First-principles data

When InGaB2N3Sb [Cm] is calculated with optB88-vdW, the D(E) averaged from about 0.2 eV below to about 0.2 eV above E_F is 0.177 states/eV per atom.

We ran hybrid DFT (HSE06) on Ni8AgAu [P2/m] (remark: doubtful: the cell isn't fully relaxed) and found that its volume per atom is 13 Å^3/atom.

When Li2YScSe4 [P2/m] is calculated with PET-OMat-S (machine-learned potential), the volume per atom is 22 Å^3/atom.

We ran r2SCAN+D3(BJ) on TaMoS3Te [P3m1] (remark: without LO-TO splitting) and found that its top zone-centre optical mode is 444 cm-1.

We ran r2SCAN+D3(BJ) on Ta2Se [P4/nmm] (+2% biaxial strain in the (001) plane) and found that its D(E) averaged from about 0.2 eV below to about 0.2 eV above E_F is 0.535 states/eV per atom, its energy relative to the unstrained structure is 16.05 meV per atom and its mean in-plane normal stress in the tension-positive convention is 6.898 GPa.

We ran DFT (r2SCAN) on LaV2CoIr [Cmcm] (keeping the LaTi2CoIr lattice) and found that its average nearest-neighbor distance is 2.572 angstrom and its avg. NN distance at the V site (4 neighbors) is 2.431 angstrom.

We ran WC on A15-type V3Ge (uniaxial strain ε = +1.2% along [110]) and found that its D(E) averaged from about 0.2 eV below to about 0.2 eV above E_F is 1.546 states/eV per atom.

When Cs2SrMg2S4 [C2/m] (+0.8% isotropic strain within the (001) plane) is calculated with DD-PBE0, the computed bandgap energy is 4.6 eV.